## tetragonal (P42/nmc) HfO2 with Gd on 6.25% of the cation sites and Ta on 6.25% of the cation sites, stress-free, one quasi-random Hf28Gd2Ta2O64 cell
LDA results
remark: not checked against measurements; the tetragonal cell is distorted, and is tetragonal only on average; 4f levels left out
calculated electronic band gap (counting any defect levels): 3.7 eV

## Hf-alloyed SrTiO3 perovskite with 1 Hf on the Ti sublattice per 4 formula units, film orientation: (001), biaxial strain: +2%, SG: P1
PBEsol results
remark: not checked against measurements; for one orientation of the dopants
calculated electronic band gap: 2.7 eV

## 5-layer stack of BN in Ab Bc Ab Bc Ab stacking, stacking written from the bottom layer up, anion sites capitalized
r2SCAN+rVV10 results
remark: not checked against measurements
calculated electronic band gap: 4.9 eV

## Sc/Ta co-substituted Pca2₁ HfO2 (Sc on 12.5% of cation sites, Ta on 12.5% of cation sites), σ = 0, single SQS configuration, Hf24Sc4Ta4O64
r2SCAN+rVV10 results
remark: not checked against measurements
calculated electronic band gap (counting any defect levels): 4.1 eV

## antipolar orthorhombic (Pbca) HfO2 with Ca on 6.25% of the cation sites and compensating vacancies on 3.12% of the O sites, stress-free, one quasi-random Hf30Ca2O62 cell
PBEsol results
remark: not checked against measurements
calculated electronic band gap (counting any defect levels): 3.7 eV

## Ca-alloyed SrZrO3 perovskite with 2 Ca on the Sr sublattice per 8 formula units, single stress-free SQS cell, P21/m
DD-PBE0 on r2SCAN+rVV10 geometries results
remark: not checked against measurements
calculated electronic band gap: 5.8 eV

## monolayer SnS2 on monolayer GaS in antiparallel AbbA CbA stacking, stacking listed bottom to top, anions in uppercase, layers strained to a common in-plane lattice constant
HSE06 on r2SCAN+rVV10 geometries results
remark: not checked against measurements
calculated electronic band gap: 1.8 eV

## anatase TiO2 with 1 Ga for Ti and 1 Sb for Ti in 8 formula units, lowest arrangement found, stress-free, space group P-42m
DD-PBE0 on r2SCAN+rVV10 geometries results
remark: not checked against measurements
calculated electronic band gap: 3.8 eV

## monoclinic P21/c ZrO2 co-doped with Si (6.25%) and Ce (6.25%) on the cation sublattice, σ = 0, single SQS configuration, Zr28Si2Ce2O64
HSE06 results
remark: not checked against measurements; the monoclinic phase is strongly distorted
calculated electronic band gap (counting any defect levels): 4.1 eV

## antipolar orthorhombic (Pbca) ZrO2 doped with 12.5 cat.% Sm, charge-compensated by oxygen vacancies on 3.12% of the O sites, σ = 0, single SQS configuration, Zr28Sm4O62
PBEsol results
remark: not checked against measurements; 4f levels left out
calculated electronic band gap (counting any defect levels): 3.6 eV

## tetragonal HfO2 (P42/nmc), epitaxially strained to the (111) plane of the polar phase at +1% biaxial strain, in its own lowest-energy orientation
PBEsol results
remark: not checked against measurements
calculated electronic band gap: 4.6 eV

## layered hexagonal (held flat) GaN with Sc on 50% of the cation sites, with the dopants confined to every second basal plane, stress-free, Ga24Sc24N48 cell
HSE06 on r2SCAN+rVV10 geometries results
remark: this method missed its lab check
calculated electronic band gap (counting any defect levels): 1.6 eV

## wz-AlN:Zn,Ti with 16.7% Zn and 16.7% Ti as percentages of all cation sites, (0001) film, ε_xx = ε_yy = +1%, single SQS cell (Al32Zn8Ti8N48)
HSE06 on r2SCAN+rVV10 geometries results
remark: this method missed its lab check
calculated electronic band gap (counting any defect levels): 2.5 eV

## tetragonal P42/nmc HfO2 with Ge substituting 18.8% of the cations, σ = 0, single SQS configuration, Hf26Ge6O64
HSE06 on r2SCAN+rVV10 geometries results
remark: not checked against measurements; the tetragonal cell is distorted, and is tetragonal only on average
calculated electronic band gap (counting any defect levels): 5.4 eV

## wurtzite Al0.83Sc0.17N with In on 16.7% of the cation sites, stress-free, one quasi-random Al32Sc8In8N48 cell
HSE06 results
remark: this method missed its lab check
calculated electronic band gap (counting any defect levels): 4.0 eV

## wurtzite Ga0.75Sc0.25N doped with 4.17% In on the cation sites, σ = 0, single SQS configuration, Ga34Sc12In2N48
HSE06 results
remark: this method missed its lab check
calculated electronic band gap (counting any defect levels): 3.5 eV

## wurtzite AlN doped with 16.7% Y on the cation sites, (0001) film, ε_xx = ε_yy = +3%, single SQS cell (Al40Y8N48)
HSE06 on r2SCAN+rVV10 geometries results
remark: this method missed its lab check
calculated electronic band gap (counting any defect levels): 4.3 eV

## (Gd, Ta) co-doped rutile TiO2 with 1 Gd and 1 Ta on Ti sites in 8 formula units, lowest-energy configuration found, zero stress, space group P1
HSE06 on r2SCAN+rVV10 geometries results
remark: not checked against measurements; 4f levels left out
calculated electronic band gap: 3.6 eV

## cubic BaSnO3 (space group Pm-3m)
HSE06 on r2SCAN+rVV10 geometries results
calculated electronic band gap: 2.6 eV
experiment: band gap 3.1 eV (perovskite)

## antipolar orthorhombic (Pbca) Hf0.5Zr0.5O2 doped with 6.25 cat.% Sc, charge-compensated by oxygen vacancies on 1.56% of the O sites, coherent with the (111) plane of the polar phase at -2% biaxial strain, in its own most stable orientation, one SQS supercell (Hf15Zr15Sc2O63)
PBEsol results
remark: not checked against measurements
calculated electronic band gap (counting any defect levels): 3.5 eV

## an SnS-type monolayer of SnS, at -2% biaxial strain, relaxed from a polar start
PBEsol with spin-orbit coupling results
remark: not checked against measurements; it has no polar well
calculated electronic band gap: 1.1 eV

## Pca2₁ ZrO2 with 3.12% Ca on cation sites, compensated by vacancies on 1.56% of O sites, (111)-oriented film at -1% epitaxial strain, biaxial, one Zr31CaO63 special quasirandom structure, uniform switching through the t-phase
HSE06 on r2SCAN+rVV10 geometries results
calculated electronic band gap (at the transition state): 5.3 eV

## Lu-doped layered hexagonal GaN (8.33% of cation sites, layers held flat), in-plane lattice fixed to that of wurtzite (0001) at -2% biaxial strain, one Ga44Lu4N48 special quasirandom structure
HSE06 on r2SCAN+rVV10 geometries results
remark: this method missed its lab check
calculated electronic band gap (counting any defect levels): 3.0 eV

## monoclinic P21/c HfO2 co-doped with Al (6.25%) and P (6.25%) on the cation sublattice, σ = 0, single SQS configuration, Hf28Al2P2O64
r2SCAN+rVV10 results
remark: not checked against measurements
calculated electronic band gap (counting any defect levels): 4.6 eV

## wurtzite GaN doped with 8.33% Sc on the cation sites, (0001) film, ε_xx = ε_yy = -3%, single SQS cell (Ga44Sc4N48)
LDA results
remark: the same calculation in HSE06 missed its lab check
calculated electronic band gap (counting any defect levels): 2.4 eV

## Y/Ta co-substituted Pca2₁ ZrO2 (Y on 12.5% of cation sites, Ta on 12.5% of cation sites), σ = 0, single SQS configuration, Zr24Y4Ta4O64
HSE06 on r2SCAN+rVV10 geometries results
remark: not checked against measurements
calculated electronic band gap (counting any defect levels): 5.2 eV

## tetragonal (P42/nmc) HfO2 with Si on 3.12% of the cation sites and uncompensated vacancies on 3.12% of the O sites, stress-free, one quasi-random Hf31SiO62 cell
r2SCAN+rVV10 results
remark: not checked against measurements
calculated electronic band gap (counting any defect levels): 1.8 eV

## polar orthorhombic (Pca21) Hf0.5Zr0.5O2 with Ga on 6.25% of the cation sites and compensating vacancies on 1.56% of the O sites, (001) film at +1% biaxial strain, one quasi-random Hf15Zr15Ga2O63 cell, uniform polarization reversal through the tetragonal structure
HSE06 on r2SCAN+rVV10 geometries results
remark: the tetragonal structure is distorted
calculated electronic band gap (at the transition state): 5.2 eV

## tetragonal HfO2:La,Mo (P42/nmc, 6.25% La and 3.12% Mo relative to all cations), σ = 0, single SQS configuration, Hf29La2MoO64
HSE06 on r2SCAN+rVV10 geometries results
remark: not checked against measurements; the tetragonal cell is distorted, and is tetragonal only on average
calculated electronic band gap (counting any defect levels): 3.4 eV

## Pca21-phase Hf0.5Zr0.5O2 with germanium on 3.12% of its cation sites and charge-uncompensated vacancies on 3.12% of its O sites, σ = 0, single SQS configuration, Zr16Hf15GeO62
r2SCAN+rVV10 results
remark: not checked against measurements
calculated electronic band gap (counting any defect levels): 2.2 eV

## polar Pca2₁ phase of ZrO2 with 3.12 cat.% Te, σ = 0, single SQS configuration, Zr31TeO64
HSE06 on r2SCAN+rVV10 geometries results
remark: not checked against measurements
calculated electronic band gap (counting any defect levels): 4.5 eV

## wz-GaN:Zn,Ta with 8.33% Zn and 4.17% Ta as percentages of all cation sites, σ = 0, single SQS configuration, Ga42Zn4Ta2N48
r2SCAN+rVV10 results
remark: the same calculation in HSE06 missed its lab check
calculated electronic band gap (counting any defect levels): 2.1 eV